Simulation summary

C5H5BO4 in P21/c
functional: evGW0@r2SCAN
calculated band gap: 5.65 eV

Os3Pd4 in C2/m
functional: DFT-PBEsol
lowest optical phonon at the zone centre (negative if imaginary): 94.84 cm⁻¹

AgYIn2I6 in R3
functional: AM05
calculated smallest direct gap: 1.899 eV

Y2ScNi9 in R-3m, at 6 gigapascals
functional: DFT-PBEsol
net magnetic moment: 0.00 μB per atom

CdHg5S2Se4 in P1
functional: PET-MAD-S 1.6 (machine-learned potential)
formation energy: -0.34 eV per atom

C4H5IN2O in P-1
functional: GLLB-SC
remark: doubtful
mean electron effective mass: 1.70 electron masses

KCdCrBr6 in P312, under biaxial strain of -0.5% in the (0001) plane
functional: DFT-r2SCAN
net magnetic moment: 0.33 μB per atom

Ni3Fe4 in I4/mmm
functional: DFT-PBEsol
calculated band gap: 0.00 eV

CrNi2Al3 in P4/mmm
functional: DFT-r2SCAN
remark: not the ground state
formation energy: -0.48 eV per atom

Pb2ScBiO6 in R-3, -0.75% axial strain in the [0001] direction
functional: DFT-r2SCAN
volume: 14.1 Å³ per atom

Na2ZnBr4 in Cmmm, +2% biaxial strain in the (001) plane, other dimensions held
functional: GLLB-SC
mean electron effective mass: 0.52 electron masses

indium phosphate in P6222
functional: evGW@r2SCAN
calculated band gap: 7.24 eV
experiment: InPO4 (Cmcm): band gap = 3.8 eV